Computed values

compound & case & method & remark & result \\
\hline
gaseous acetone & C atom (bonded to 3 H and C; one of 2 alike), free molecule & r2SCAN on r2SCAN+rVV10 geometries & - & Bader charge on C in the ground state -0.04 e; QTAIM charge of C in the presence of the core hole, including the hole's charge -1.11 e \\
clean (110)-oriented RuAl surface & C atom (in C12H13Ru; bonded to 2 C and Ru, and to Ru of the surface) of reacted (benzene)(1,3-cyclohexadiene)ruthenium (split into C12H13Ru (on Al and Ru) and H (on Ru)), areal coverage of 1.00 per square nanometer & r2SCAN on r2SCAN+rVV10 geometries & other products may be lower & Bader charge on C in the ground state -0.26 e; QTAIM charge of C in the presence of the core hole, including the hole's charge -1.12 e; ΔN$_{Bader}$ of the adsorbate (core-hole state minus ground state, overestimates charge transfer) 0.91 \\